First-principles data

| Formula | System | Functional | Remark | Harmonic frequency [cm-1] |
|---|---|---|---|---|
| H:Si(001)-2×1 | band of the Ge-H stretch of GeH bonded to three Si (one mode per cell) at the reacting site after the step H* + H* → H2(g) (with one atom from each of two neighbouring top atoms that aren't dimerised (SiH-H and GeH-H); each site atom also has an outer H), A_cell = 2.4 nm² | DFT (PBEsol) | the product may have lower forms | 2014 |